When Fe₆NiGa (Fm3̄m) is calculated with DFT-r2SCAN, the formation energy from the elements is -0.04 eV per atom.

When Gd₃(BO₃)S₃ (P1̄) is calculated with DFT-PBE, the formation energy from the elements is -2.58 eV per atom.

We ran DFT-PBE on Li₂BaZnAs₂ (C2/m) and found that its formation energy from the elements is -0.80 eV per atom.

We ran r²SCAN+U on Cu₂FeVO₄ (C2/m) and found that its formation energy from the elements is -1.53 eV per atom.

We ran HSEsol on RaCd₂As₂ (Pnma) and found that its formation energy from the elements is -0.69 eV per atom.

When ZnIn2S4 (Pc) is calculated with r²SCAN+rVV10, the formation energy from the elements is -0.81 eV per atom.

When RbAgMgI₄ (I222) is calculated with r²SCAN+rVV10, the formation energy from the elements is -1.08 eV per atom.

When Ta₆CoGe₂ (I422) is calculated with DFT-PBE, the formation energy from the elements is -0.33 eV per atom.

We ran DFT-PBE on CeFe₄Pd₁₁ (C2/m) and found that its formation energy from the elements is -0.24 eV per atom.

When CuSe₃Br (Pmna) is calculated with HSEsol, the formation energy from the elements is -0.23 eV per atom.

When PbInHfF₇ (Cm) is calculated with DFT-HSE06, the formation energy from the elements is -3.02 eV per atom.

We ran r²SCAN+rVV10 on Ba₂LaBiO₆ (R3̄) and found that its formation energy from the elements is -2.67 eV per atom.